Calculated properties

formula, system, method, remark, surface-normal component of the infrared intensity per cell [km/mol]
4H-SiC(0001) slab with one OH adsorbed on every first-layer Si atom, "band of the bend of OH bonded to Si (mixed with the Si-O stretch of OH bonded to Si; the lower in wavenumber of 2 such; one mode per cell) at the reacting site after the step O-H* + SiMe3(NMe2) → O-SiMe3* + HNMe2, cell area 1.0 nm²", rev-vdW-DF2, not checked against measurements; an idealized termination; the product may have lower forms, 16